DFT results

elementary step MoCl4* + B* → MoCl3* + BCl* on Mo(110) by optB88-vdW//rev-vdW-DF2 (remark: this method puts whole depositions too far uphill) -> energy of reaction with all species adsorbed separately 0.92 eV
single interstitial Al atom in a-WN, relaxation started from the biggest holes in the network, averaged over sites by RPBE on r2SCAN geometries (remark: the same calculation in r2SCAN missed its lab check; a learned potential made the glass; other atoms move most in some hops; some hops don't start from their lowest state; single hops understate the barrier to diffusion) -> minimum migration energy for one hop 1.28 eV, solution energy at the easiest hop's saddle against bulk Al 0.88 eV